Calculated properties

Formula & Case & Theory & Remark & Result \\
\hline
a free-standing (101) film of 3 cation layers cut from tetragonal (P42/nmc) ZrO2 & indexed on a 3.6 × 3.6 × 5.2 Å cell, in-plane lattice relaxed, with areas as cut, bare & r2SCAN+rVV10 & not checked against measurements; the film left that phase as it relaxed, and what it became depends on the search & mean effective coordination number CN_eff for cation plane 1 from the top surface and its counterpart from the bottom surface 6.9; mean effective coordination number CN_eff for cation plane 2 from the top surface and its counterpart from the bottom surface 7.8 \\
amorphous InGaZnO$_{4}$ & Zn atom (bonded to 4 O; 3.24 Å from the defect) at an O vacancy (charge 0; the missing O was bonded to 2 In, 1 Ga and 1 Zn; nearest metals In at 2.0 Å, In at 2.1 Å, Ga at 2.4 Å, Zn at 2.4 Å and In at 3.2 Å) & HSE06 on r2SCAN geometries & such values missed their lab check; a learned potential made the glass & C_Q(⁶⁷Zn) 19.3 MHz \\
H-covered Si(001)-2×1, strained by −3.0% in its plane & reaction PH3(g) + H* → PH2* + H2(g) (exchange with a surface group; the two bonds swap partners) at a surface Si atom, 2.22 nm² cell & transition-state theory on r2SCAN+rVV10 & not checked against measurements & common logarithm of the barrier-crossing frequency per free site, in s⁻¹, from the gas at 1 Torr and 400 °C -11.6; common logarithm of the barrier-crossing frequency per free site, in s⁻¹, from the gas at 1 Torr and 600 °C -8.2; common logarithm of the barrier-crossing frequency per free site, in s⁻¹, from the gas at 1 Torr and 800 °C -6.0; common logarithm of the barrier-crossing frequency per free site, in s⁻¹, from the gas at 1 Torr and 1000 °C -4.5 \\
bare cubic TaN(100), distorted & C atom (bonded to H, O and 2 C) of intact adsorbed iPrOH, coverage 0.65 per nm² & r2SCAN on r2SCAN+rVV10 geometries & the thin slab distorts; the surface is metastable, as it has a lower form; the hole is probably overscreened in this small cell & final-state Bader charge of C, including the core-hole charge -0.59 e; change in adsorbate Bader electron population from the ground state to the core-hole state (overestimates electron transfer) 0.47 \\